{"formula": "La3Sc2Ga3O12", "sg": "Ia-3d", "xc": "DFT-PBEsol", "V/N [Å3/atom]": 13.1}
{"formula": "lithium copper vanadium oxide (Li2CuVO4)", "sg": "Pmn21, No. 31", "xc": "hybrid DFT (HSE06)", "calculated VBM–CBM gap [eV]": 2.77}